crystal	symmetry	system	method	remark	result
cubic aluminum	Fm-3m	cleavage along a (111) plane doped with Li at Al sites, Li areal density 3.63 nm⁻², i.e. 1 per 4 in-plane primitive cells, uncharged cell, interlayer spacing 2.30 Å at the cut	RPBE on rescaled r²SCAN geometries	not checked against measurements	relaxed W_sep (total for the two surfaces) 1.405 J/m2
Co	P63/mmc	cleavage through a sheet of Ge on Co sites in the (0001) plane, 4.78 Ge per nm² or 1 per 4 primitive cells of the plane, neutral cell, cut between atomic planes 1.98 Å apart	r²SCAN on rescaled PBEsol geometries	not checked against measurements	relaxed W_sep (total for the two surfaces) 3.49 J/m2
cubic silver	Fm-3m	cleavage along a (111) plane doped with Cu at Ag sites, Cu areal density 3.42 nm⁻², i.e. 1 per 4 in-plane primitive cells, uncharged cell, interlayer spacing 2.37 Å at the cut	PBEsol on rescaled r²SCAN geometries	not checked against measurements	relaxed W_sep (total for the two surfaces) 2.14 J/m2
cubic nickel monoaluminide	Pm-3m	cleavage fracture on (111) planes, cleaved with a step, in-plane cell dimensions 4.05 × 7.01 Å	PBEsol on rescaled r²SCAN geometries	not checked against measurements	work of cleavage into two relaxed surfaces with the energetically most favourable structure found at the r2SCAN level 4.33 J/m2
Cu	Fm-3m	cleavage through a sheet of Ta on Cu sites in the (111) plane, 4.52 Ta per nm² or 1 per 4 primitive cells of the plane, neutral cell, cut between atomic planes 2.06 Å apart	DFT-r2SCAN	not checked against measurements	relaxed W_sep (total for the two surfaces) 3.20 J/m2
cubic molybdenum	Im-3m	(100) cleavage through a layer of interstitial H, 10.07 H atoms/nm² (1 per primitive in-plane cell), charge-neutral supercell, cleaved between atomic layers 1.58 Å apart	r²SCAN+rVV10 on r²SCAN geometries	not checked against measurements; may depend on the slab's thickness; r2SCAN probably overstates the clean faces' magnetism	relaxed W_sep (total for the two surfaces) 5.65 J/m2
GaSb	F-43m	cleavage on the (110) plane, cut between atomic planes 2.17 Å apart, with Ga and Sb outermost on both sides	PBEsol on rescaled r²SCAN geometries	not checked against measurements	relaxed work of separation W_sep in the 1×1 surface cell (both surfaces combined) 1.125 J/m2; unrelaxed work of separation (both surfaces combined) 1.915 J/m2; critical stress σ_c for rigid cleavage, estimated at the r²SCAN peak-stress opening 12.1 GPa
SiC	P63mc	cleavage on the (10-11) plane, 4H polytype, cut between atomic planes 0.48 Å apart, with Si outermost on one side and C on the other	DFT-r2SCAN	not checked against measurements; may depend on the slab's thickness	relaxed work of separation W_sep in the 1×1 surface cell (both surfaces combined) 6.65 J/m2; unrelaxed work of separation (both surfaces combined) 8.26 J/m2; unrelaxed cleavage energy per broken bond 3.31 eV
hexagonal ruthenium	P63/mmc	cleavage along a (0001) plane doped with Cu at Ru sites, Cu areal density 3.95 nm⁻², i.e. 1 per 4 in-plane primitive cells, uncharged cell, interlayer spacing 2.13 Å at the cut	r²SCAN+rVV10 on r²SCAN geometries	not checked against measurements	relaxed W_sep (total for the two surfaces) 5.89 J/m2
hexagonal beryllium	P63/mmc	cleavage fracture on (0001) planes, fracture between adjacent planes of atoms initially 1.78 Å apart	PBEsol on rescaled r²SCAN geometries	not checked against measurements	relaxed work of separation W_sep in the 1×1 surface cell (both surfaces combined) 3.91 J/m2; unrelaxed work of separation (both surfaces combined) 3.94 J/m2; critical stress σ_c for rigid cleavage, estimated at the r²SCAN peak-stress opening 38.2 GPa
cubic rhodium	Fm-3m	cleavage fracture on (100) planes, fracture between adjacent planes of atoms initially 1.90 Å apart	DFT-r2SCAN	not checked against measurements	relaxed work of separation W_sep in the 1×1 surface cell (both surfaces combined) 5.31 J/m2; unrelaxed work of separation (both surfaces combined) 5.44 J/m2; peak tensile stress in unrelaxed cleavage 36.5 GPa; opening displacement at peak traction 0.54 Å; unrelaxed cleavage energy per broken bond 0.61 eV
cubic calcium fluoride	Fm-3m	cleavage fracture on (111) planes, fluorite structure, cleaved between atomic layers 1.57 Å apart, both surfaces F-terminated	PBEsol on rescaled r²SCAN geometries	not checked against measurements	relaxed work of separation W_sep in the 1×1 surface cell (both surfaces combined) 0.845 J/m2; unrelaxed work of separation (both surfaces combined) 0.849 J/m2; critical stress σ_c for rigid cleavage, estimated at the r²SCAN peak-stress opening 8.04 GPa
TaC	Fm-3m	cleavage on the (110) plane, with a stepped cut in a cell of 4.46 × 6.31 Å	r²SCAN+rVV10 on r²SCAN geometries	not checked against measurements; may depend on the slab's thickness; r2SCAN probably overstates the clean faces' magnetism	work of cleavage into two relaxed surfaces with the energetically most favourable structure found at the r2SCAN level 5.84 J/m2
hexagonal zinc	P63/mmc	cleavage fracture on (10-10) planes, fracture between adjacent planes of atoms initially 1.51 Å apart	PBEsol on rescaled r²SCAN geometries	not checked against measurements; may depend on the slab's thickness	relaxed work of separation W_sep in the 1×1 surface cell (both surfaces combined) 1.75 J/m2
WSi2	I4/mmm	cleavage on the (103) plane, C11b structure, cut between atomic planes 2.00 Å apart, with W and Si outermost on both sides	DFT-r2SCAN	not checked against measurements	relaxed work of separation W_sep in the 1×1 surface cell (both surfaces combined) 5.16 J/m2; unrelaxed work of separation (both surfaces combined) 5.49 J/m2; peak tensile stress in unrelaxed cleavage 47.4 GPa; opening displacement at peak traction 0.52 Å; unrelaxed cleavage energy per broken bond 0.76 eV
cubic sodium chloride	Fm-3m	cleavage fracture on (111) planes, cut with steps, periodic cell with sides 7.92 and 7.92 Å and included angle 60°	DFT-r2SCAN	not checked against measurements; may depend on the slab's thickness	work of cleavage into two relaxed surfaces with the energetically most favourable structure found at the r2SCAN level 0.908 J/m2
TaN	P-6m2	cleavage on the (0001) plane, WC-type structure, cut between atomic planes 1.44 Å apart, with Ta outermost on one side and N on the other	r²SCAN+rVV10 on r²SCAN geometries	not checked against measurements; may be of another magnetic state; r2SCAN probably overstates the clean faces' magnetism	relaxed work of separation W_sep in the 1×1 surface cell (both surfaces combined) 8.98 J/m2; unrelaxed work of separation (both surfaces combined) 12.44 J/m2; critical stress σ_c for rigid cleavage, estimated at the r²SCAN peak-stress opening 96.1 GPa
TiN	Fm-3m	cleavage on the (211) plane, cut between atomic planes 0.86 Å apart, with Ti and N outermost on both sides	RPBE on rescaled r²SCAN geometries	not checked against measurements	relaxed work of separation W_sep in the 1×1 surface cell (both surfaces combined) 4.88 J/m2; unrelaxed work of separation (both surfaces combined) 6.79 J/m2; critical stress σ_c for rigid cleavage, estimated at the r²SCAN peak-stress opening 46.5 GPa
TiSi2	Fddd	cleavage on the (110) plane, C54 structure, axes b < a < c, cut between atomic planes 0.72 Å apart, with Si outermost on both sides	DFT-r2SCAN	not checked against measurements; r2SCAN probably overstates the clean faces' magnetism	relaxed work of separation W_sep in the 1×1 surface cell (both surfaces combined) 3.78 J/m2; unrelaxed work of separation (both surfaces combined) 4.93 J/m2; peak tensile stress in unrelaxed cleavage 30.9 GPa; opening displacement at peak traction 0.68 Å; unrelaxed cleavage energy per broken bond 0.57 eV
cubic iridium	Fm-3m	cleavage fracture on (211) planes, fracture between adjacent planes of atoms initially 0.78 Å apart	r²SCAN+rVV10 on r²SCAN geometries	not checked against measurements	relaxed work of separation W_sep in the 1×1 surface cell (both surfaces combined) 6.90 J/m2; unrelaxed work of separation (both surfaces combined) 7.26 J/m2; critical stress σ_c for rigid cleavage, estimated at the r²SCAN peak-stress opening 43.8 GPa
cubic indium phosphide	F-43m	cleavage fracture on (110) planes, interlayer spacing 2.09 Å at the cut, mixed In/P termination on both faces	r²SCAN+rVV10 on r²SCAN geometries	not checked against measurements	relaxed work of separation W_sep in the 1×1 surface cell (both surfaces combined) 1.686 J/m2; unrelaxed work of separation (both surfaces combined) 2.51 J/m2; critical stress σ_c for rigid cleavage, estimated at the r²SCAN peak-stress opening 15.1 GPa
cubic cobalt disilicide	Fm-3m	cleavage fracture on (100) planes, cubic fluorite, opposite faces terminated by Co and Si respectively, layer spacing 1.33 Å at the cleavage plane	DFT-r2SCAN	not checked against measurements; r2SCAN probably overstates the clean faces' magnetism	relaxed work of separation W_sep in the 1×1 surface cell (both surfaces combined) 5.21 J/m2; unrelaxed work of separation (both surfaces combined) 5.24 J/m2; peak tensile stress in unrelaxed cleavage 30.9 GPa; opening displacement at peak traction 0.6 Å; unrelaxed cleavage energy per broken bond 0.77 eV
cubic magnesium oxide	Fm-3m	cleavage fracture on (110) planes, interlayer spacing 1.48 Å at the cut, mixed Mg/O termination on both faces	PBEsol on rescaled r²SCAN geometries	not checked against measurements	relaxed work of separation W_sep in the 1×1 surface cell (both surfaces combined) 4.71 J/m2; unrelaxed work of separation (both surfaces combined) 5.03 J/m2; critical stress σ_c for rigid cleavage, estimated at the r²SCAN peak-stress opening 33.8 GPa
Fe	Im-3m	cleavage on the (110) plane, cut between atomic planes 1.97 Å apart	r²SCAN on rescaled PBEsol geometries	not checked against measurements	relaxed work of separation W_sep in the 1×1 surface cell (both surfaces combined) 5.08 J/m2; unrelaxed work of separation (both surfaces combined) 5.09 J/m2; critical cleavage stress σ_c for rigid separation, estimated at the PBEsol peak-stress opening 32.9 GPa
hexagonal aluminum nitride	P63mc	cleavage fracture on (10-10) planes, B4 structure, cut through a 1.79 Å interplanar gap, each side ending in Al and N atoms	HSE06 on r²SCAN geometries	not checked against measurements	relaxed work of separation W_sep in the 1×1 surface cell (both surfaces combined) 4.67 J/m2
tetragonal niobium trialuminide	I4/mmm	cleavage fracture on (001) planes, D022 structure, cut between atomic planes 2.14 Å apart, with Al outermost on one side and Nb and Al on the other	DFT-r2SCAN	not checked against measurements; may depend on the slab's thickness	relaxed work of separation W_sep in the 1×1 surface cell (both surfaces combined) 4.52 J/m2
tetragonal molybdenum disilicide	I4/mmm	cleavage fracture on (100) planes, C11b-type structure, split across a 1.60 Å interlayer gap, exposing molybdenum and silicon on each face	DFT-r2SCAN	not checked against measurements	relaxed work of separation W_sep in the 1×1 surface cell (both surfaces combined) 5.65 J/m2; unrelaxed work of separation (both surfaces combined) 5.94 J/m2; peak tensile stress in unrelaxed cleavage 42.8 GPa; opening displacement at peak traction 0.6 Å; unrelaxed cleavage energy per broken bond 0.77 eV
cubic lithium fluoride	Fm-3m	cleavage fracture on (100) planes, interlayer spacing 1.99 Å at the cut, mixed Li/F termination on both faces	PBEsol on rescaled r²SCAN geometries	not checked against measurements	relaxed work of separation W_sep in the 1×1 surface cell (both surfaces combined) 0.717 J/m2; unrelaxed work of separation (both surfaces combined) 0.757 J/m2; critical stress σ_c for rigid cleavage, estimated at the r²SCAN peak-stress opening 7.48 GPa
orthorhombic hafnium disilicide	Cmcm	cleavage fracture on (010) planes, C49 structure, axes c < a < b, with a stepped cut in a cell of 3.64 × 7.31 Å	r²SCAN+rVV10 on r²SCAN geometries	not checked against measurements	work of cleavage into two relaxed surfaces with the energetically most favourable structure found at the r2SCAN level 3.80 J/m2